Simulation summary

With RPBE, we obtain for AsGa in F-43m (fully relaxed (111)[-1-12] shear deformation) (remark: the same calculation in r2SCAN missed its lab check) an ideal shear strength (first peak of the true stress) of 8.13 GPa.
With r²SCAN, we obtain for Si in Fd-3m (fully relaxed (001)[110] shear deformation) (remark: this method missed its lab check) an ideal shear strength (first peak of the true stress) of 16.9 GPa and a ratio of the ideal strength to the shear modulus of 0.204.
With r²SCAN, we obtain for O3SrTi in Pm-3m (cubic perovskite, (110)[001] shear, remaining stress components relaxed) (remark: this method missed its lab check; in r2SCAN the structure is unstable, or nearly so, even before it's strained; another distortion may set in much earlier; earlier instabilities weren't tested) an ideal shear strength (first peak of the true stress) of 40.2 GPa.
With PBEsol, we obtain for Au in Fm-3m (fully relaxed (001)[110] shear deformation) (remark: the same calculation in r2SCAN missed its lab check; in r2SCAN an instability sets in before the peak) an ideal shear strength (first peak of the true stress) of 2.64 GPa.
With HSE06 on r2SCAN geometries, we obtain for AlN in P63mc (wurtzite, (0001)[1-100] shear at a fixed hydrostatic pressure of 4 GPa, other stress components relaxed, stress and strain relative to the hydrostatic state) (remark: not checked against measurements) an ideal shear strength (estimated at r2SCAN's peak strain) of 21.0 GPa.
Calculations on Si2Ti in Fddd (C54, lattice parameters b < a < c, pure shear stress on (011) in the [0-11] direction) with RPBE (remark: the same calculation in r2SCAN missed its lab check) yield an ideal shear strength (first peak of the true stress) of 18.6 GPa.
Calculations on W in Im-3m (fully relaxed (112)[11-1] shear deformation) with r²SCAN (remark: this method missed its lab check; in r2SCAN an instability sets in before the peak) yield an ideal shear strength (first peak of the true stress) of 28.3 GPa and a ratio of the ideal strength to the shear modulus of 0.163.
With RPBE, we obtain for Nb in Im-3m (fully relaxed (001)[100] shear deformation) (remark: the same calculation in r2SCAN missed its lab check; the crystal gives way abruptly) an ideal shear strength (first peak of the true stress) of 12.7 GPa.
With PBEsol, we obtain for Ir in Fm-3m (fully relaxed (111)[-1-12] shear deformation) (remark: the same calculation in r2SCAN missed its lab check; in r2SCAN an instability sets in before the peak) an ideal shear strength (first peak of the true stress) of 30.8 GPa.
With r²SCAN, we obtain for Mo in Im-3m ([-1-11] shear on (112) at fixed hydrostatic p = 8 GPa, other σij relaxed, σ and ε taken with respect to the unsheared state at p) (remark: not checked against measurements) an ideal shear strength (first peak of the true stress) of 17.7 GPa and an engineering shear strain at the peak stress of 17.5 %.
With r²SCAN, we obtain for LiNbO3 in R3c (LiNbO3-type, (01-12)[01-1-1] shear, other stress components relaxed) (remark: this method missed its lab check; the functionals may not fail in the same way) an ideal shear strength (first peak of the true stress) of 10.1 GPa and a ratio of the ideal strength to the shear modulus of 0.129.
Calculations on O2Si in P3121 (trigonal α-quartz lattice, (01-11)[-12-1-3] shear loading, other strains unconstrained) with PBEsol (remark: the same calculation in r2SCAN missed its lab check; another distortion may set in much earlier; the indices depend on the axes' setting, which may be turned 180° about c from the usual one) yield an ideal shear strength (first peak of the true stress) of 14.1 GPa.